Q: What does PBEsol at r2SCAN's lattice give for Be on C's site next to interstitial H in C [Fd-3m] (charge -1, Cs symmetry)?
A: The length of the defect's H-C bond is 1.208 Å and the length of the defect's Be-H bond is 1.221 Å.

Task: estimate the HSE06 at r2SCAN's lattice result for a hydrogen interstitial defect adjacent to a nitrogen interstitial defect in 4H-SiC (4H host, defect with charge 0 and Cs point-group symmetry).
Answer: length of the defect's H-C bond 1.097 Å and length of the defect's N-C bond 1.404 Å

Task: estimate the HSE06 result for C on S's site next to interstitial H in 2H-WS2 [P63/mmc] (2H polytype, at the measured lattice, charge -1, C3v symmetry).
Answer: length of the defect's H-C bond 1.087 Å

Task: estimate the HSE06 result for C on S's site next to interstitial H in 2H-MoS2 [P63/mmc] (2H polytype, at the measured lattice, charge -1, C3v symmetry).
Answer: length of the defect's H-C bond 1.089 Å